{"compound": "Sn_Rh at the Σ3 (112)[1-10] STGB in CsCl-type RhAl", "system": "replacing Rh at the most compressed boundary site, coverage of one solute atom per 0.87 nm²", "method": "DFT-r2SCAN", "remark": "not checked against measurements", "segregation energy from a substitutional site in bulk RhAl (negative if bound) [eV]": -0.44}